When orthorhombic BaMgTaN$_{3}$ (Cmcm) is calculated with DD-r2SCANH with spin-orbit coupling, the calculated energy gap is 3.0 eV. When triclinic LiLa$_{2}$VO$_{6}$ (P$\bar{1}$) is calculated with HSE06 hybrid DFT, the calculated energy gap is 4.5 eV.